DFT results

| formula | system | functional | remark | result |
|---|---|---|---|---|
| a stack of GeO2 on Ge(001) (model 2) | interface 1 | r²SCAN | one small model of the interface; the same calculation in HSE06 missed its lab check | valence band offset (VBM of Ge less that of amorphous GeO2) 2.55 eV; conduction band offset (CBM of amorphous GeO2 less that of Ge) 1.12 eV |
| stack of HfO2 on In-terminated InAs(001) | interface 1, the upper cation-terminated (001) face of InAs against HfO2 | HISS | one small model of the interface; the same calculation in HSE06 missed its lab check | valence band offset (VBM of InAs less that of amorphous HfO2) 2.95 eV; conduction band offset (CBM of amorphous HfO2 less that of InAs) 2.86 eV |
| HfO2/SiO2/Si(001) stack | interface 3, the second interface of SiO2 with HfO2 | HISS | one small model of the interface; the same calculation in HSE06 missed its lab check | valence band offset (VBM of amorphous SiO2 less that of amorphous HfO2) -0.75 eV; conduction band offset (CBM of amorphous HfO2 less that of amorphous SiO2) -1.44 eV |
| monolayer BN supported by a polar CuInP2Se6 monolayer | (√7×√7)R19° on (1×1), polar layer strained to fit, with BN on its Cu-free face and its dipole pointing away from that face | r2SCAN+rVV10 | not checked against measurements | valence band offset (BN's edge minus the polar layer's) -0.041 eV; valence band edge of BN relative to the vacuum below the polar layer -5.834 eV |
| monolayer of MoS2 atop a polar Al2Se3 monolayer isostructural with α-In2Se3 | (2×2)/(√3×√3)R30° supercell, polar layer strained to match, polarization pointing away from MoS2 on its octahedral side | HSE06 on r2SCAN+rVV10 geometries | not checked against measurements | valence band offset (MoS2's edge minus the polar layer's) 0.574 eV; valence band edge of MoS2 relative to the vacuum below the polar layer -4.307 eV; conduction band offset (MoS2's edge minus the polar layer's) 0.529 eV; conduction band edge of MoS2 relative to the vacuum below the polar layer -2.147 eV |
| stack of amorphous Al2O3 on SnO(001) | interface (1) | HISS | one small model of the interface; the same calculation in HSE06 missed its lab check | valence band offset (VBM of SnO less that of amorphous Al2O3) 3.59 eV; conduction band offset (CBM of amorphous Al2O3 less that of SnO) 2.52 eV |
| a stack of SiO2 on Si(110) (model 2) | interface 2 | r²SCAN | one small model of the interface; the same calculation in HSE06 missed its lab check | valence band offset (VBM of Si less that of amorphous SiO2) 3.13 eV; conduction band offset (CBM of amorphous SiO2 less that of Si) 2.47 eV |
| a-Al2O3/a-InGa3Zn2O8 stack | interface (2) | HSE06 | one small model of the interface; this method missed its lab check | valence band offset (VBM of amorphous InGa3Zn2O8 less that of amorphous Al2O3) -0.37 eV; conduction band offset (CBM of amorphous Al2O3 less that of amorphous InGa3Zn2O8) 2.95 eV |
| a stack of SiO2 on the polar faces of 4H-SiC (model 4) | interface 2, the C face, (000-1), of 4H-SiC against SiO2 | TASK | one small model of the interface; the same calculation in HSE06 missed its lab check | valence band offset (VBM of 4H-SiC less that of amorphous SiO2) 2.29 eV; conduction band offset (CBM of amorphous SiO2 less that of 4H-SiC) 3.25 eV |
| a-Al2O3/a-InGaZnO4 stack | interface (1) | HSE06 | one small model of the interface; this method missed its lab check | valence band offset (VBM of amorphous InGaZnO4 less that of amorphous Al2O3) -0.39 eV; conduction band offset (CBM of amorphous Al2O3 less that of amorphous InGaZnO4) 3.20 eV |
| coherently strained Al0.25Ga0.75As on GaAs(001) | interface (2) | r²SCAN | the alloy is an ordered stand-in; the same calculation in HSE06 missed its lab check | valence band offset (VBM of GaAs less that of Al0.25Ga0.75As) 0.14 eV |
| monolayer SnS2 supported by a polar CuInP2Se6 monolayer | √3×√3-on-1×1 heterostructure, rotation angle θ = 30°, misfit strain in the polar layer, which is polarized toward the SnS2 on its Cu-containing side | rev-vdW-DF2 with spin-orbit coupling | not checked against measurements | valence band offset (SnS2's edge minus the polar layer's) -1.266 eV; valence band edge of SnS2 relative to the vacuum below the polar layer -6.993 eV; conduction band edge of SnS2 relative to the vacuum below the polar layer -5.441 eV |
| monolayer of GaSe atop a polar Ga2Se3 monolayer isostructural with α-In2Se3 | 1×1 on 1×1 supercell, polar layer strained to match, polarization pointing away from GaSe, which sits on the sixfold-coordinated side | HSE06 on r2SCAN+rVV10 geometries | not checked against measurements | valence band offset (GaSe's edge minus the polar layer's) 0.352 eV; valence band edge of GaSe relative to the vacuum below the polar layer -4.883 eV; conduction band offset (GaSe's edge minus the polar layer's) 1.320 eV; conduction band edge of GaSe relative to the vacuum below the polar layer -2.006 eV |
| monolayer of HfS2 atop a polar Ga2S3 monolayer isostructural with α-In2Se3 | 1×1 overlayer on a 1×1 polar substrate strained to fit, tetrahedral side up, substrate P↑ (toward HfS2) | rev-vdW-DF2 | not checked against measurements | valence band offset (HfS2's edge minus the polar layer's) -0.938 eV; valence band edge of HfS2 relative to the vacuum below the polar layer -7.898 eV; conduction band edge of HfS2 relative to the vacuum below the polar layer -6.728 eV |
| a stack of amorphous La2O3 on amorphous SiO2 | interface 2 | r²SCAN | one small model of the interface; the same calculation in HSE06 missed its lab check | valence band offset (VBM of amorphous La2O3 less that of amorphous SiO2) 2.04 eV; conduction band offset (CBM of amorphous SiO2 less that of amorphous La2O3) 0.59 eV |
| monolayer SnSe2 on a polar monolayer of α-In2Se3-type Ga2Se3 | 1×1 on 1×1 cells, the polar layer strained to fit, the polar layer's dipole away from SnSe2, which lies on its sixfold side | r2SCAN+rVV10 | not checked against measurements | valence band offset (SnSe2's edge minus the polar layer's) 0.147 eV; valence band edge of SnSe2 relative to the vacuum below the polar layer -5.081 eV; conduction band offset (SnSe2's edge minus the polar layer's) -0.150 eV; conduction band edge of SnSe2 relative to the vacuum below the polar layer -3.968 eV |
| monolayer of MoS2 atop a polar Ga2S3 monolayer isostructural with α-In2Se3 | (2×2)/(√3×√3)R30° supercell, polar layer strained to match, polarization pointing away from MoS2 on its octahedral side | rev-vdW-DF2 | not checked against measurements | valence band offset (MoS2's edge minus the polar layer's) 0.879 eV; valence band edge of MoS2 relative to the vacuum below the polar layer -4.773 eV |
| stack of SiO2 on relaxed Si0.5Ge0.5(001) | interface (2) | HSE06 | one small model of the interface; the alloy is an ordered stand-in; this method missed its lab check | valence band offset (VBM of Si0.5Ge0.5 less that of amorphous SiO2) 4.26 eV; conduction band offset (CBM of amorphous SiO2 less that of Si0.5Ge0.5) 2.28 eV |
| stack of SiO2 on relaxed Si0.25Ge0.75(001) | interface (2) | HSE06 | one small model of the interface; the alloy is an ordered stand-in; this method missed its lab check | valence band offset (VBM of Si0.25Ge0.75 less that of amorphous SiO2) 4.38 eV; conduction band offset (CBM of amorphous SiO2 less that of Si0.25Ge0.75) 2.26 eV |
| monolayer H-WTe2 on a polar monolayer of α-In2Se3 | 2×2 on √3×√3 cells, rotated by 30°, the polar layer strained to fit, the polar layer's dipole towards H-WTe2, which lies on its fourfold side | HSE06 on r2SCAN+rVV10 geometries | not checked against measurements | valence band offset (H-WTe2's edge minus the polar layer's) 0.607 eV; valence band edge of H-WTe2 relative to the vacuum below the polar layer -6.429 eV; conduction band offset (H-WTe2's edge minus the polar layer's) 0.477 eV; conduction band edge of H-WTe2 relative to the vacuum below the polar layer -4.947 eV |
| Si(001)/Si2N2O interface structure | interface (2) | r²SCAN | one small model of the interface; the same calculation in HSE06 missed its lab check | valence band offset (VBM of Si less that of amorphous Si2N2O) 1.42 eV; conduction band offset (CBM of amorphous Si2N2O less that of Si) 1.89 eV |
| stack of HfO2 on Ga-terminated GaAs(001) | interface 2, the lower cation-terminated (001) face of GaAs against HfO2 | HISS | one small model of the interface; the same calculation in HSE06 missed its lab check | valence band offset (VBM of GaAs less that of amorphous HfO2) 2.58 eV; conduction band offset (CBM of amorphous HfO2 less that of GaAs) 2.16 eV |
| stack of Al2O3 on GaN(0001) | interface 2, N-face GaN(000-1)/Al2O3 | HISS | one small model of the interface; the same calculation in HSE06 missed its lab check | valence band offset (VBM of GaN less that of amorphous Al2O3) 1.71 eV; conduction band offset (CBM of amorphous Al2O3 less that of GaN) 0.74 eV |
| stack of h-BN on monolayer MoS2 | interface (2) | HISS | the same calculation in HSE06 missed its lab check | valence band offset (VBM of monolayer MoS2 less that of h-BN) 0.66 eV; conduction band offset (CBM of h-BN less that of monolayer MoS2) 3.44 eV |